Crystal  Symmetry  Case  Method  Result
Ba$_2$TiZrO$_6$  P4/mmm, No. 123  +2% [100] uniaxial strain, lateral dimensions fixed  r2SCAN  mean NN distance 2.196 Å; smallest first-neighbour distance of titanium 1.998 Å; longest Ti–X distance (X = first-shell neighbor) 2.062 Å
Ba$_2$Ta$_2$O$_7$  Imma, No. 74  +0.75% equibiaxial strain in (010)  PET-MAD-S 1.6 (machine-learned potential)  volume 14.9 A^3/atom
calcite-type ZnCO$_3$  -  +1.5% equibiaxial strain in (10$\bar{1}$0)  PET-OMat-S (machine-learned potential)  total energy per atom referenced to zero strain 2.713 meV atom⁻¹; ⟨σ$_∥$⟩ (tension positive) 2.703 GPa
CoPt$_3$GeSi$_3$  Pm, No. 6  -0.75% uniaxial strain parallel to [100]  PET-OMat-S (machine-learned potential)  total energy per atom referenced to zero strain 0.384 meV atom⁻¹; uniaxial tensile stress (negative in compression) -1.112 GPa
LaBi$_3$O$_8$  Cm, No. 8  -  HSE06@PBE  theoretical smallest valence-to-conduction band gap at the same k-point 2.301 eV
V$_2$AlC MAX phase  -  +1% uniaxial strain parallel to [0001]  PBEsol  near-Fermi-level density of states (DOS, window half-width ≈ 0.2 eV) 0.554 states/eV per atom; total energy per atom referenced to zero strain 1.105 meV atom⁻¹; uniaxial tensile stress (negative in compression) 2.866 GPa
CrFePd$_6$  I4mm, No. 107  -  SevenNet-0 (machine-learned potential)  polycrystalline shear modulus in the Voigt-Reuss-Hill approximation 46.16 GPa; E$_{Hill}$ 127.0 GPa; second-order elastic constant C$_{11}$ 195.0 GPa; second-order elastic constant C$_{12}$ 157.2 GPa; second-order elastic constant C$_{13}$ 153.2 GPa; second-order elastic constant C$_{33}$ 208.3 GPa
PbTiO$_3$  Amm2, No. 38  -  MS2  theoretical smallest valence-to-conduction band gap at the same k-point 2.691 eV
MnSe  P6$_3$/mmc, No. 194  -  rSCAN  net magnetization 0.00 μB/atom
wurtzite ZnSe  P63mc  +1.2% biaxial strain in the (10-10) plane  PET-OMAD-S (machine-learned potential)  total energy per atom referenced to zero strain 2.241 meV atom⁻¹; ⟨σ$_∥$⟩ (tension positive) 1.316 GPa
ordered In$_{0.875}$Ga$_{0.125}$As  Pm, No. 6  -1.5% equibiaxial strain in (001)  LDA  total energy per atom referenced to zero strain 4.991 meV atom⁻¹; ⟨σ$_∥$⟩ (tension positive) -1.988 GPa
In$_2$Ga$_2$AsSb$_3$  Imm2, No. 44  0.5 GPa  PBE  volume 27.2 A^3/atom
cubic CsGeCl$_3$  -  -  MS2  bulk elastic modulus 24 GPa
NbWS$_4$  -  isolated sheet  PBE  mean NN distance 2.432 Å; height difference Δz between the highest and lowest atoms 3.142 Å; unit-cell edge length a 3.276 Å; unit cell dimension b 5.687 Å; average nearest-neighbor distance at the 6-coordinate W site 2.430 Å
AlInB2Sb4  P-4m2  +2% biaxial strain in the (110) plane  PBE  near-Fermi-level density of states (DOS, window half-width ≈ 0.4 eV) 0.158 states/eV per atom; total energy per atom referenced to zero strain 5.779 meV atom⁻¹; ⟨σ$_∥$⟩ (tension positive) 1.766 GPa
Fe$_4$Ni$_3$  Immm, No. 71  -2.4% equibiaxial strain in (001)  PBEsol  volume 10.5 A^3/atom